Calculated properties

Formula; System; Functional; Remark; ω_harm [1/cm]
low-cristobalite SiO2(101) (single-silanol coverage: 4.9 nm⁻²); "gain peak (mostly the Si-H stretch of SiH3 bonded to O; the higher in wavenumber of 2 such) in the infrared difference spectrum (after less before, reacting groups only, field normal to the surface, 20 cm-1 line width) of the step O-H* + SiH3(NiPr2) → O-SiH3* + HNiPr2, computational cell 1.6 nm² in area"; r2SCAN+rVV10; "such values missed their lab check in r2SCAN+rVV10; the product may have lower forms"; 2239
Si(100)-(2×1)-H phase with all dimers doubly occupied as H–Si–Si–H; "band of the rock of CH2 bonded to C and Si (mixed with the rock of CH2 bonded to two C; one mode per cell) at the reacting site after the step Si-H* + Si(nPr)Cl3 → Si-Si(nPr)Cl2* + HCl, computational cell 1.2 nm² in area"; rev-vdW-DF2; the product may have lower forms; 671